{"formula": "Sc5CoPd4", "sg": "P4/mmm", "xc": "r²SCAN", "width of the energy range where the principal components of Re ε differ in sign [eV]": 0.00, "average imaginary part of the interband relative permittivity (800–2500 nm)": 19}